Simulation summary

Ca2LaAg3 (space group P4/mmm) by r2SCAN => elastic constant (C11) 55.4 GPa, elastic constant (C12) 34.4 GPa, elastic constant (C13) 35.0 GPa, elastic constant (C33) 65.4 GPa, elastic constant (C44) 20.3 GPa, elastic constant (C66) 21.5 GPa
Ba2Te3 (barium telluride) (space group P-1, No. 2) by r²SCAN+rVV10 => elastic constant (C45) -1.1 GPa, elastic constant (C46) -2.7 GPa, elastic constant (C56) -1.0 GPa
Sc2Mn2Ge2C (space group I4/mmm, No. 139) by r2SCAN => elastic constant (C11) 208 GPa, elastic constant (C12) 64.7 GPa, elastic constant (C13) 28.6 GPa, elastic constant (C33) 217 GPa, elastic constant (C44) 46.9 GPa, elastic constant (C66) 87.6 GPa
AuBi2Sb2 (space group C2/m) by r²SCAN+rVV10 => elastic constant (C44) 51.0 GPa, elastic constant (C55) 19.9 GPa, elastic constant (C66) 12.1 GPa, elastic constant (C15) -23.7 GPa, elastic constant (C25) 15.6 GPa, elastic constant (C35) 11.0 GPa
Ti-Ir-Zn compound Ti4Ir3Zn (space group Fmmm, No. 69) by r2SCAN => elastic constant (C44) 86.0 GPa, elastic constant (C55) 63.5 GPa, elastic constant (C66) 96.4 GPa
SrMg2AuSi (strontium magnesium gold silicide) (space group I4mm, No. 107) by r2SCAN => elastic constant (C11) 109 GPa, elastic constant (C12) 21.9 GPa, elastic constant (C13) 41.7 GPa, elastic constant (C33) 103 GPa, elastic constant (C44) 33.1 GPa, elastic constant (C66) 34.1 GPa
YTaN2 (yttrium tantalum nitride) (space group Pnma, No. 62) by r2SCAN => elastic constant (C11) 502 GPa, elastic constant (C12) 114 GPa, elastic constant (C13) 140 GPa, elastic constant (C22) 386 GPa, elastic constant (C23) 126 GPa, elastic constant (C33) 445 GPa
Ti-Ta-Sn compound Ti3TaSn2 (space group P-3m1, No. 164) by r2SCAN => elastic constant (C11) 212 GPa, elastic constant (C12) 102 GPa, elastic constant (C13) 71.3 GPa, elastic constant (C33) 236 GPa, elastic constant (C44) 53.2 GPa, elastic constant (C14) 15.3 GPa
HZO (HfZrO4) (space group P-1, No. 2) by r2SCAN => elastic constant (C24) -3.0 GPa, elastic constant (C25) 7.4 GPa, elastic constant (C26) 0.1 GPa, elastic constant (C34) -1.2 GPa, elastic constant (C35) -8.4 GPa, elastic constant (C36) -4.9 GPa
Ti-Ta-Mo compound TiTaMo (space group C2/m, No. 12) by r2SCAN => elastic constant (C44) 63.3 GPa, elastic constant (C55) 79.0 GPa, elastic constant (C66) 79.7 GPa, elastic constant (C15) 2.4 GPa, elastic constant (C25) -3.9 GPa, elastic constant (C35) -2.7 GPa
CaMn2HfO6 (calcium manganese hafnium oxide) (space group R3, No. 146) by r²SCAN+U => elastic constant (C11) 289 GPa, elastic constant (C12) 142 GPa, elastic constant (C13) 87.2 GPa, elastic constant (C33) 177 GPa, elastic constant (C44) 62.3 GPa, elastic constant (C14) 5.5 GPa
β-diplatinum silicide by r2SCAN => elastic constant (C11) 254 GPa, elastic constant (C12) 242 GPa, elastic constant (C13) 186 GPa, elastic constant (C33) 245 GPa, elastic constant (C44) 93.6 GPa